First-principles data

- Zr4GaB (space group P4/mcc): DFT (PBEsol) reflectance R at λ = 589 nm 54.02 %, optical constant n at 589 nm 2.478, extinction coefficient k at 589 nm 3.076, optical constant n at 193 nm 1.662, extinction coefficient k at 193 nm 2.533
- Pt9CuIn2 (space group P4/mmm): DFT (PBEsol) reflectance R at λ = 589 nm 67.79 %, optical constant n at 589 nm 2.881, extinction coefficient k at 589 nm 4.551, optical constant n at 193 nm 1.770, extinction coefficient k at 193 nm 1.691
- cubic inverse perovskite Ca3SiO: DFT (PBEsol) reflectance R at λ = 589 nm 40.24 %, optical constant n at 589 nm 3.747, extinction coefficient k at 589 nm 1.596, optical constant n at 193 nm 1.114, extinction coefficient k at 193 nm 1.562
- RuAl2 (space group I4/mmm), Pd substitutional on Al, 1 in 18: MVS reflectance R at λ = 589 nm 40.78 %, optical constant n at 589 nm 4.035, extinction coefficient k at 589 nm 1.380, optical constant n at 193 nm 2.290, extinction coefficient k at 193 nm 2.323
- AgScO2 (space group C2/m): HSE06+BSE reflectance R at λ = 589 nm 17.65 %, optical constant n at 589 nm 2.449
- kesterite Cu2ZnGeS4 (space group I-4), In substituting for Cu (site 1 of 2), 1 in 8: r2SCAN meta-GGA reflectance R at λ = 589 nm 24.78 %, optical constant n at 589 nm 2.806, extinction coefficient k at 589 nm 0.660, optical constant n at 193 nm 2.616, extinction coefficient k at 193 nm 1.723
- ZrPtAl (space group P-62m): r2SCAN meta-GGA (remark: doubtful: the cells may differ in a second way, such as a distortion that only some of them made, so their differences needn't come from the stated change) reflectance R at λ = 589 nm 53.84 %, optical constant n at 589 nm 3.414, extinction coefficient k at 589 nm 3.179, optical constant n at 193 nm 1.842, extinction coefficient k at 193 nm 2.248
- Cu2CdGeSe3S (space group Cm): DFT (PBEsol) reflectance R at λ = 589 nm 26.45 %, optical constant n at 589 nm 2.875, extinction coefficient k at 589 nm 0.787, optical constant n at 193 nm 2.060, extinction coefficient k at 193 nm 1.990
- Hf2Al5Ga (space group C222): DFT (PBEsol) reflectance R at λ = 589 nm 54.63 %, optical constant n at 589 nm 5.240, extinction coefficient k at 589 nm 2.695, optical constant n at 193 nm 0.919, extinction coefficient k at 193 nm 2.828
- Ta12Os3Ru (space group I4/mmm): DFT (PBEsol) reflectance R at λ = 589 nm 52.67 %, optical constant n at 589 nm 3.277, extinction coefficient k at 589 nm 3.066, optical constant n at 193 nm 1.560, extinction coefficient k at 193 nm 2.954
- Hf2IrSi2 (space group P4/mbm): r2SCAN meta-GGA reflectance R at λ = 589 nm 48.30 %, optical constant n at 589 nm 4.471, optical constant n at 193 nm 2.367, extinction coefficient k at 193 nm 2.321
- Sc2MnMoO6 (space group R3): r2SCAN meta-GGA (remark: doubtful: two programs disagree under PBEsol) reflectance R at λ = 589 nm 12.15 %, extinction coefficient k at 589 nm 0.008, extinction coefficient k at 193 nm 0.946